Simulation summary

[r2SCAN+rVV10 with PBEsol's Born charges and ε∞] TiO₂ (rutile phase, 16-f.u. supercell, 1 Ti replaced with Te), stress-free, space group Fmm2, the ideal rutile cell's axes a ≤ b, single domain at 0 K and fixed strain (remark: this method missed its lab check; a very soft mode makes the permittivity uncertain along one axis; functionals disagree on how polar it is; the cell is polar, so this may be a frozen ferroelectric's response; its symmetry isn't settled; undoped rutile TiO2 comes out much too soft): lower bound on the mean static permittivity = 590, lower bound on the static permittivity along a = 430, lower bound on the static permittivity along b = 430, static permittivity along c = 1370
[rev-vdW-DF2//r2SCAN+rVV10] WF₆ on clean amorphous InGaZnO₄, molecular adsorbate, areal density 0.86 nm⁻² (remark: not checked against measurements; partly dissociated, with a bond stretched by over 18%; one small patch, and a learned potential made the glass; a bond of the surface opens): adsorption energy (negative if bound) = -1.88 eV
[DFT (r2SCAN)] an extra O atom in amorphous Ti35Si22N43, mean over cells, without zero-point energy (remark: not checked against measurements; for H in metallic glasses such barriers are mostly above the measured ones; a learned potential made the glass): activation energy of permeation (per atom, from triplet O2 gas) = -2.12 eV
[DFT (r2SCAN)] gallium phosphide (GaP), interstitial boron (Bᵢ) diffusion, path: the lowest for long-range travel, charge +1 (remark: not checked against measurements): migration barrier = 0.88 eV, migration volume (positive if pressure raises the barrier) = -4.6 Å³, slope of the migration barrier with tensile biaxial strain in the (001) plane (minimum over orientations) = 3 meV/%, slope of the migration barrier with tensile biaxial strain in the (001) plane (maximum over orientations) = 82 meV/%, slope of the migration barrier with tensile strain under uniaxial stress along [110] (minimum over orientations) = 1 meV/%, slope of the migration barrier with tensile strain under uniaxial stress along [110] (maximum over orientations) = 61 meV/%